Simulation summary

According to SevenNet-l3i5 (machine-learned potential), Al1 As2 Ga3 N2 (P-4m2) (remark: doubtful: it relaxed to a cell whose proportions differ from the given one's by over 8%) has a formation energy per atom of -0.36 eV/atom.
According to rev-vdW-DF2, Ge1 Se1 Sn1 Te1 (Pmc2$_{1}$) ((100) plane strained biaxially by -1%) (remark: doubtful: the gap is so narrow that the bands may be inverted) has an effective mass of electrons of 0.17 m₀.
At the PBEsol level, Nb1 O8 Ru2 V1 (Pm) (lattice fixed to that of VTa$_{2}$NbO$_{8}$) shows a net magnetic moment μ of 0.13 μB/atom.
According to PBE0, Al1 In1 N6 Sc4 (C2/m) (-1% axial strain in the [001] direction) has a theoretical bandgap of 2.73 eV.
According to r²SCAN+D3(BJ), Nb1 S4 Te4 W3 (P3m1) ((0001) plane strained biaxially by +2.4%) has an energy relative to the unstrained structure of 15.34 meV per atom and a mean in-plane normal stress in the tension-positive convention of 4.707 GPa.
According to PBEsol, Ge2 Se1 Sn2 Te3 (Cm) (-1.5% axial strain in the [001] direction) has a theoretical bandgap of 0.20 eV.
According to PET-OMat-S+D3(BJ) (machine-learned potential), HgCdTe2 (R3m) has an incompressibility of 39 GPa.
At the PET-OMat-S (machine-learned potential) level, Hg1 Mn1 Se2 (R3m) shows an average volume per atom of 28.1 Å3/atom.